Computed values

Formula, Symmetry, Functional, K0 [GPa]
Mo5Nb3, "Im-3m, cubic", PET-OMAD-S (machine-learned potential), 217